HfTi₂Si₂ (space group I4/mmm), keeping the HfNi₂Si₂ lattice; WC; calculated band gap: 0.00 eV
MgCd3Se4 (space group Amm2), -1.5% uniaxial strain along [100]; revPBE; volume: 29.8 Å³/atom
Ni₂Zn₂SbAs (space group P4mm), -0.5% strain applied along the [001] axis; DFT (PBEsol); density of states within about 0.2 eV of the Fermi level: 0.406 states/eV per atom; energy relative to the unstrained cell: 0.074 meV/atom; uniaxial stress, positive in tension: -0.639 GPa
TaTiO₄ (space group Cmmm), (100) biaxial strain, ε = +1.5%; MACE-MPA-0 (machine-learned potential); energy relative to the unstrained cell: 5.821 meV/atom; mean in-plane stress, positive in tension: 5.204 GPa
InGaP2 (space group P3m1); GW (G0W0@PBE); calculated smallest direct gap: 1.391 eV; vs experiment: Ga0.5In0.5P (alloy, F-43m): band gap = 1.9 eV (298 K, direct, random alloy (disordered Ga/In))
HgZnSe₂ (space group P3̄m1); rev-vdW-DF2; energy of formation: -0.26 eV/atom
HfZrTi₂Si₈ (space group Cm), pressurized to 8 GPa; PET-MAD-S 1.6 (machine-learned potential); volume: 14.4 Å³/atom
Fe₃CoNi₂ (space group C2/m), +2% strain applied along the [001] axis; DFT (PBEsol); density of states within about 0.2 eV of the Fermi level: 0.931 states/eV per atom; spin polarisation near the Fermi level: -56.52 %; largest spin moment on one atom: 2.608 μB